Calculated properties

[DFT-PBEsol] WCr7 in No. 10: average of the 8 shortest interatomic distances from the Cr site = 2.480 Å